Within rev-vdW-DF2, a single Fe adatom on clean RuAl(110) is found to have a shortest adatom–Ru bond length at the saddle point of the hop with the lowest activation energy of 2.27 Å, a perpendicular height at the transition state for the most favourable hop, referenced to the clean surface's highest atom of 1.82 Å, a Bader charge at the transition state for the most favourable hop of -0.09 e and a magnitude of the adatom's Hirshfeld spin moment at the transition state of the lowest-barrier hop of 3.08 μ_B.

The Al–F complex (Al_Ti–F_O) in rutile titanium(IV) oxide (space group P4_2/mnm) (charge -1, spin 1/2, about C1 symmetry, nucleus: Ti with 6 O at 1.98 to 2.04 Å, with the most spin) was studied in DD-PBE0 on HSE06 geometries (remark: hardly checked against measurements for such a metal; the orbital term is left out, and may be large), where its dipolar hyperfine constant T for ⁴⁷Ti (A∥ = a_iso + 2T) equals 10.8 MHz.

a single Co impurity in carbon-doped silicon oxide (SiCOH) with 25% CH2 bridging (q = +2, EF = Eg/2 above the VBM, average of the lowest-energy sites of all cells) was studied in PBEsol on r2SCAN geometries (remark: not checked against measurements; the glass is a bond-switching model), where its solution energy relative to bulk Co equals 5.99 eV and its dissolution energy with respect to a free Co atom equals 0.17 eV.

Pd on the In site (Pd_In) in zinc-blende indium monophosphide (space group F-43m) (N↑ − N↓ equivalent to 3 μB at q = 0 and 2 μB at q = -1) was studied in DD-r2SCAN + one-dimensional multiphonon theory with HSE06 coupling (remark: the spin is unsure; other routes probably dominate; such values missed their lab check badly, and real capture can be far faster), where its direct nonradiative multiphonon hole capture cross section at room temperature, initial charge state -1 equals 1.3e-20 cm².

A Zn atom (bonded to 4 O; 3.89 Å from the defect) at an O vacancy holding one H (charge -1; as H on metal; the missing O was bonded to 2 In and 2 Zn; nearest metals In at 1.7 Å, Zn at 1.9 Å, In at 2.1 Å, Zn at 2.4 Å and Ga at 3.4 Å) in amorphous InGaZnO4 (cooled at 3 K/ps) was studied in DFT-r2SCAN (remark: such values missed their lab check; a learned potential made the glass; it may ionize in a larger cell; metals trap two of the electrons, and in HSE06 such forms are almost never as stable as charge +1), where its electric quadrupole interaction constant C_Q(⁶⁷Zn) equals 12.4 MHz and its EFG asymmetry parameter η equals 0.40.

Within LAK on r2SCAN geometries, an O atom (bonded to 1 In and 3 Zn; 3.21 Å from the defect) at an O vacancy holding one H (charge +1; as H on metal; the missing O was bonded to 2 In and 2 Zn; nearest metals Zn at 2.0 Å, In at 2.1 Å, In at 2.4 Å, Zn at 2.5 Å and Zn at 3.5 Å) in amorphous multicomponent oxide with In, Ga and Zn cations in a mole ratio of 2:1:3 (remark: such values missed their lab check; a learned potential made the glass) is found to have a nuclear quadrupole coupling constant C_Q of ¹⁷O of 1.75 MHz.

Within optB88-vdW//rev-vdW-DF2, the elementary step cyclo[C(CH2CH2)CHCHCHCH]* + O* -> cyclo[C(CH2CH)CHCHCHCH]* + OH* on the Ir(100) surface (remark: not checked against measurements) is found to have a ΔE of reaction with adsorbates at infinite separation of -0.45 eV.

P trapped at a vacancy of Al in OsAl (space group Pm-3m) was studied in r2SCAN+rVV10 on rescaled r2SCAN geometries (remark: not checked against measurements; the lone vacancy reconstructs, with one Os atom moved from its own site to a site of Al), where its base-10 logarithm of the number of vacancies per host atom needed to bind half of the phosphorus atoms at 100 °C equals -90.8, its base-10 logarithm of the number of vacancies per host atom needed to bind half of the phosphorus atoms at 400 °C equals -50.2 and its base-10 logarithm of the number of vacancies per host atom needed to bind half of the phosphorus atoms at 800 °C equals -31.4.

Within DFT-r2SCAN, an O atom (bonded to 2 Ga and 1 Zn; 3.01 Å from the defect) (the higher in shift of 2 such) at an O vacancy holding one H (charge +1; as H on metal; the missing O was bonded to 2 Ga and 1 Zn; nearest metals Ga at 1.7 Å, Zn at 3.0 Å, Ga at 3.0 Å, Ga at 3.2 Å and Ga at 3.5 Å) in a-GaZnO (Ga:Zn = 2:1) (remark: not checked against measurements; a learned potential made the glass; includes a lasting rearrangement of the glass; without the cell's charged background, about 0.2 eV higher per unit of positive charge; with the core hole its sign may differ) is found to have an O 1s XPS binding energy shift (initial-state approximation) referenced to the mean of all O sites in the defect-free film of 0.29 eV and an O 1s binding energy shift in the initial-state approximation, relative to the same atom without the defect of 0.33 eV.

Within transition-state theory on PBEsol with r2SCAN+rVV10's prefactor, a lone Co adatom on 3% biaxially compressed Ag(111) (remark: not checked against measurements; only a scale, as the barrier is under 3 kT) is found to have a hopping rate per path in the easiest direction at 25 °C of 2.4e+11 s⁻¹, a hopping rate per path in the easiest direction at 100 °C of 3.7e+11 s⁻¹, a hopping rate per path in the easiest direction at 250 °C of 6e+11 s⁻¹ and a hopping rate per path in the easiest direction at 400 °C of 7.8e+11 s⁻¹.

Within rev-vdW-DF2//r2SCAN+rVV10, the ligand transfer Cl* + SiI(CH3)3 → I* + SiCl(CH3)3, which hands I to a top Hf atom (originally bonded to 4 O and 3 Cl) on chlorinated m-HfO2(-111), Cl areal density 9.2 × 10¹⁴ cm⁻² (surface unit cell of 1.31 nm²) (remark: r2SCAN+rVV10 missed its lab check on barriers; a lower path may exist; includes a rearrangement after desorption; includes the strain of a crowded layer) is found to have an effective barrier including desorption, defined as the largest rise from any state to a later state of 2.00 eV.

an isolated B adatom on Mo(211) was studied in r2SCAN+rVV10 (remark: the slab's magnetism may be an artefact), where its d_min(adatom–Mo) at the lowest-energy adsorption site equals 2.14 Å, its perpendicular height over the clean surface's highest atom, in the most favorable site equals 0.58 Å, its Bader charge in the ground-state adsorption site equals -0.82 e and its absolute value of the Hirshfeld-projected spin moment on the adatom, most stable site equals 0.00 μ_B.

Within DFT-HSE06, the Fe–S complex (Fe_Ga–S_N) in alpha-gallium mononitride (charge +1, spin 5/2, about C3v symmetry, nucleus: Ga with 4 N at 1.93 to 1.96 Å, 2.92 Å from the atom with the most spin, mean of 3 alike) is found to have a site spin magnetisation (Voronoi-cell integration) of 0.006 electrons, an integrated s spin density inside the atomic PAW sphere of 0.002 electrons, a l = 1 component of the spin population in the atom's PAW sphere of 0.003 electrons and an integrated d spin density inside the atomic PAW sphere of 0.004 electrons.

Within rev-vdW-DF2, an ordered monolayer of the phosphonic acid C10H6F17O3P (R-PO(OH)2 → RPO3H* + ½ H2, R = 1H,1H,2H,2H-perfluorodecyl) on clean Rh(111) (2.68 molecules/nm², 1 per cell) (remark: this kind of calculation missed its lab check; such tilts were far too large) is found to have a polar angle of the tail axis measured from the substrate normal of 49 degrees.

Within rev-vdW-DF2//r2SCAN+rVV10, the reaction AlMe3 → AlMe2* + Me* (dissociative adsorption) on clean monoclinic WO3(001) (surface cell area 1.08 nm²) (remark: not checked against measurements; charge probably enters the slab's conduction band, so it's sensitive to the k-mesh and method) is found to have an E_ads before reaction (negative = bound) of -1.04 eV and a reaction energy relative to the separated reactants, product at the best site found of -1.98 eV.

Within one-shot HSE06 on r2SCAN+rVV10 orbitals and geometries, a free-standing (0001) film of 6 cation layers cut from hexagonal (P-3m1) La2O3 (indexed on a 3.9 × 3.9 × 6.1 Å cell, 2×2 cell, bare, doped with 1 Hf for La and 1 N for O per 53 Å² cell, dopants in the middle layers) (remark: not checked against measurements; the k-mesh can miss a band edge) is found to have an ionization energy (IE) on the side with the higher vacuum energy of 6.13 eV, an ionization energy of the surface with the lower vacuum level of 5.82 eV, an electron affinity χ on the side with the higher vacuum level of 1.22 eV, an electron affinity χ at the face with the lower vacuum level of 0.91 eV and a theoretical band gap (counting any surface states) of 4.9 eV.

The B–O complex (B_Si–O_N) in sinoite (disilicon dinitride oxide) (charge state +1, total spin 1/2, approximate point group C1) was studied in DFT-HSE06, where its integrated spin density summed over all B sites equals -0.01 electrons, its integrated spin density summed over all N sites equals 0.94 electrons, its integrated spin density summed over all O sites equals 0.08 electrons and its integrated spin density summed over all Si sites equals -0.01 electrons.

CH2C adsorbed on the Al-terminated Ni2Al3(10-11) surface was studied in rev-vdW-DF2, where its total net Bader charge summed over the adsorbate atoms equals -2.66 e, its work function change upon adsorption at one adsorbate per 1.21 nm² equals 0.10 eV and its highest unscaled harmonic adsorbate frequency ω_max equals 2996 cm^-1.

gaseous C3H6 (name: propene) was studied in binary-encounter-Bethe (BEB) theory on G0W0 levels//ωB97X-D3(BJ) (remark: not checked against measurements), where its total ionization cross section at an incident electron energy of 10 eV equals 0.00239 Å², its total ionization cross section at an incident electron energy of 12 eV equals 0.287 Å², its total ionization cross section at an incident electron energy of 15 eV equals 0.984 Å², its total ionization cross section at an incident electron energy of 20 eV equals 2.85 Å², its total ionization cross section at an incident electron energy of 30 eV equals 5.65 Å² and its total ionization cross section at an incident electron energy of 50 eV equals 7.89 Å².

the reaction AlH(N(CH3)2)* → AlH* + N(CH3)2* on Al/Cu-terminated η2-CuAl(001) (axes b < c < a) was studied in harmonic transition-state theory on rev-vdW-DF2 (remark: this method missed its lab check on barriers), where its lg(k_fwd/s⁻¹) at 200 °C equals 2.5, its lg(k_fwd/s⁻¹) at 300 °C equals 4.3, its lg(k_fwd/s⁻¹) at 400 °C equals 5.6 and its log₁₀(k_−1/s⁻¹), reverse step, per site with θ = 1 for each reacting adsorbate, T = 300 °C equals 6.9.

the gas-phase dissociative electron attachment e⁻ + PtCl2(CO)2 → PtCl2(CO)⁻ + CO was studied in CCSD(T)//ωB97X-D3(BJ) (remark: not checked against measurements), where its thermodynamic threshold energy at 0 K equals -1.41 eV.

A free-standing 2.99 nm thick (0001) film of Cu2Al3 (space group P-3m1) (30 atomic layers thick, terminated on each side by Al 0.95 Å above the next Cu plane before relaxation, current in the [1-100] direction at 300 K) was studied in PBEsol on rescaled r2SCAN geometries (remark: not checked against measurements; run without spin, though it may be magnetic), where its ballistic Landauer conductance per width equals 23.9 G₀/nm, its Sharvin conductance per unit area equals 0.619 ×10¹⁵ S/m², its ballistic conductance per unit area normalised by its bulk value equals 1.05 and its bulk-normalized conductivity (CRTA, same τ as bulk) equals 0.826.

Within LAK with a full core hole on r2SCAN geometries, an O atom (neighbours Ga at 1.87 Å (which has 4 O), Zn at 1.97 Å (4 O), Zn at 2.03 Å (4 O), Zn at 2.43 Å (5 O); 2.29 Å from the defect) at an O vacancy (charge +2; the missing O was bonded to 1 Ga and 2 Zn; nearest metals Zn at 2.0 Å, Ga at 2.0 Å, Zn at 2.2 Å, Ga at 3.2 Å and Zn at 3.2 Å) in a-GaZnO (Ga:Zn = 1:2) (broadening of 1 eV, energy axis shifted so the ZnO peak matches experiment) (remark: not checked against measurements; a learned potential made the glass; includes a lasting rearrangement of the glass) is found to have a peak absorption cross section at the oxygen K edge (1st peak out of 2) of 0.98 Mb and an absolute height of the 2nd of 2 peaks in the oxygen K-edge absorption spectrum of 0.72 Mb.

a near-interface H_i at the Al0.25Ga0.75N(0001)/Al2O3 interface (2.4 Å into the Al0.25Ga0.75N from interface 2, the N face, (000-1), of Al0.25Ga0.75N against Al2O3, bonded to 1 N at charge +1, bonded to 2 Al + 1 Ga at charge -1) was studied in HISS (remark: one site in one model; the same calculation in HSE06 missed its lab check), where its disproportionation energy U_eff for 2 D^q → D^(q+1) + D^(q−1), q = 0 equals -2.99 eV.